| Formula | Space group | Method | Shear modulus [GPa] | Young's modulus [GPa] |
|---|---|---|---|---|
| Hf3N4 | C2/m | r2SCAN+rVV10 | 133 | 330 |
| KN2Nb | C2/c | r2SCAN+rVV10 | 14 | 38 |